According to r2SCAN+rVV10 shifted to the HSE06 gap, C8H4F3N (P21/c) has a direct absorption edge (α = 1 μm⁻¹) of 4.78 eV, a calculated optical absorption onset relative to E_g of 0.01 eV, a direct absorption edge (α = 10 μm⁻¹) of 4.86 eV, an absorption coefficient at 589 nm from direct transitions of 0.00 per μm and a maximum theoretical PV efficiency for a 0.5-micrometer-thick absorber (direct absorption only) of 0.0 %.